Calculated properties

monoclinic BiCs4Sb3 (space group P2_1), (021) surface plane by r2SCAN → surface energy 0.16 J/m²
rhombohedral B2GeNiO6 (space group R-3), temperature: 300 by r2SCAN+U → share of the heat-carrying phonons' scattering that is by four-phonon collisions at 300 K by the Boltzmann equation in r2SCAN+U 3.1 %, free path beyond which half of the heat is carried at 300 K by the Boltzmann equation in r2SCAN+U 57.7 nm, rise in the lattice thermal conductivity in r2SCAN+U at 300 K with one isotope of each element 3.6 %
trigonal Mn6S9Sb2 (space group P-31m) by HSE06, on the structure from r2SCAN+rVV10, of the electrons alone, at long wavelengths → birefringence 0.024, refractive index 3.124
monoclinic Ca2O16Te7 (space group C2), (110) surface plane by r2SCAN → surface energy 0.35 J/m²
triclinic As5BeCuSi3 (space group P1) by r2SCAN → volume 19.9 Å³ per atom
tetragonal lithium gallium oxide (space group I-42d) by r2SCAN → mean electron mass 0.42 electron masses
rhombohedral Be4Ni4P (space group R3m), (0001) surface plane, treated as non-magnetic by PBEsol → surface energy 1.84 J/m²
orthorhombic AlCsO4Ti (space group Pna2_1) by r2SCAN+rVV10 → density 3.61 g/cm³, energy above competing phases 1 meV/atom, cohesive energy 6.08 eV/atom
cubic ordered Mg0.75Zn0.25Po (space group P-43m) by r2SCAN+rVV10 → volume 35.0 Å³ per atom
Rb2Te2 (space group Pbam), gap: HSE06, wavelength: 589, thickness: 500 by an independent-particle absorption spectrum with spin-orbit coupling (r2SCAN, with HSE06's shift) → calculated height of the onset of absorption above the band gap with spin-orbit coupling 0.31 eV, refractive index at 589 nm with spin-orbit coupling 2.26, birefringence at 589 nm with spin-orbit coupling 0.392
monoclinic O7Ti3Zn (space group Cc) by HSEsol → calculated least direct gap 4.12 eV, density 4.88 g/cm³, energy above competing phases 85 meV/atom
2H-molybdenum diselenide by Meep, on r2SCAN+rVV10 with the gap of HSE06 → wire-grid extinction ratio at 365 nm 42.6 dB, wire-grid transmittance at 365 nm 61 %
Cs4Hg3ZnIn2Ga2Te12 (space group C2/c) by r2SCAN → calculated band gap 1.42 eV
B19 MoRh, spin-orbit: if heavy by r2SCAN with the coupling to phonons → Sommerfeld coefficient γ in r2SCAN, with any correction for spin-orbit coupling 5.57 mJ/(mol K²)
rhombohedral As2Te2W (space group R3m) by r2SCAN+rVV10 → density 7.53 g/cm³, energy above competing phases 29 meV/atom, cohesive energy 3.95 eV/atom
tetragonal Co4Mn19S14 (space group P-4m2) by r2SCAN → net moment 0.62 μB per atom
tetragonal Ni2Sc2SnTe (space group P-4m2), temperature: 300 by r2SCAN+rVV10 → lattice thermal conductivity along c at 300 K by the Boltzmann equation in r2SCAN 11.65 W/(m K)
monoclinic Ag2F8Mg (space group P2_1/c), wavelength: 193 by HSE06 with independent particles, at long wavelengths → long-wave refractive index by independent particles on HSE06's bands 1.70, long-wave birefringence by independent particles on HSE06's bands 0.283
O3-NaO2Rh (space group R-3m), temperature: 600, bands: hse06, doping: 21 by Boltzmann transport at a constant relaxation time (r2SCAN's bands fitted to HSE06's, with spin-orbit coupling) → Seebeck coefficient with 10²¹ electrons per cm³ at 600 K from the bands alone -154 μV/K, conductivity mass with 10²¹ electrons per cm³ at 600 K 1.06 mₑ, complexity factor with 10²¹ electrons per cm³ at 600 K 5.1, peak power factor with electrons at 600 K for 10 fs 62.5 μW/(cm K²), peak power factor with electrons at 600 K for 10 fs along the best axis 71.0 μW/(cm K²), ratio of the best axis's peak power factor with electrons at 600 K to the worst axis's at that doping 1.6
triclinic LaNaP4S6Se6Sn2 (space group P1) by r2SCAN → calculated band gap 2.13 eV
monoclinic Bi15O24Y (space group Pm), (112) surface plane by r2SCAN → surface energy 0.49 J/m²
rhombohedral Lu2PSe (space group R-3m) by r2SCAN+rVV10 → plasma frequency along a 5.25 eV, plasma frequency along b 5.25 eV, plasma frequency along c 4.13 eV, highest plasma frequency of any direction 5.25 eV
rhombohedral AgBi2S5SnTl (space group R3m) by r2SCAN+rVV10 → energy of formation -0.41 eV per atom
trigonal Ba5C24F8 (space group P3) by r2SCAN → net moment 0.00 μB per atom